r²SCAN predicts that Mg3Zr2Ru (P4/mmm) has a resistivity times mean free path, ρλ (along c) of 32.90 10⁻¹⁶ Ω m².

PBEsol gives Ca2YGa3 (P4/mmm) a resistivity times mean free path, ρλ (along c) of 23.54 10⁻¹⁶ Ω m², a Poisson's ratio (Hill average) of 0.210, a longitudinal speed of sound in a polycrystal of 4.609 km/s, a transverse speed of sound in a polycrystal of 2.791 km/s and an elastic Debye temperature of 323.1 K.

PBEsol gives BaNiSn3 (I4mm) (on the lattice of SrNiSn3) a resistivity times mean free path, ρλ (along c) of 24.45 10⁻¹⁶ Ω m².

r²SCAN predicts that CaCd5 (P6/mmm) has a resistivity times mean free path, ρλ (along c) of 13.77 10⁻¹⁶ Ω m².

r²SCAN predicts that SrRuIrAs2 (I-4m2) (on the lattice of BaRuIrAs2) has a resistivity times mean free path, ρλ (along c) of 34.92 10⁻¹⁶ Ω m².

r²SCAN gives Ta3Pd2 (I4/mmm) (on the lattice of V3Pd2) a resistivity times mean free path, ρλ (along c) of 20.76 10⁻¹⁶ Ω m².

PBEsol gives SrMgSi4 (P6/mmm) a resistivity times mean free path, ρλ (along c) of 18.50 10⁻¹⁶ Ω m².

r²SCAN gives WPt5 (R32) (remark: doubtful) a resistivity times mean free path, ρλ (along c) of 13.59 10⁻¹⁶ Ω m².